First-principles data

Fe replacing Ga near the interface of an amorphous Al2O3 layer on amorphous InGaZnO4, depth in a-InGaZnO4 = 2.3 Å, relative to interface 1 by HISS (remark: one site in one model; shallow levels aren't counted) => thermodynamically stable charge state with EF at the valence band maximum of amorphous InGaZnO4 2 e, thermodynamically stable charge state for EF at the a-InGaZnO4 CBM 0.00 e
an O vacancy near the interface of amorphous SiO2 on amorphous InGaZnO4, 0.1 Å into the amorphous SiO2 from interface 2, at a site bonded to 2 In + 1 Si by HISS (remark: one site in one model; shallow levels aren't counted; a nearby site is lower; a lower state of another sort isn't counted) => thermodynamically stable charge state with EF at the valence band maximum of amorphous InGaZnO4 2 e, thermodynamically stable charge state for EF at the a-InGaZnO4 CBM 0.00 e